First-principles data

- baddeleyite-type hafnium oxide, Sc–Si complex (Sc_Hf–Si_Hf), charge -2, spin 1/2, about C1 symmetry, nucleus: O with 1 Si at 1.68 Å and 2 Hf at 2.11 to 2.19 Å, 1.68 Å from the atom with the most spin: DD-PBE0 on HSE06 geometries isotropic ¹⁷O HFCC -65.6 MHz, anisotropic ¹⁷O hyperfine coupling constant b (A∥ = a + 2b) -8.49 MHz, ¹⁷O nuclear quadrupole coupling e²Qq/h -3.24 MHz, atomic spin population (Voronoi partitioning) 0.054 electrons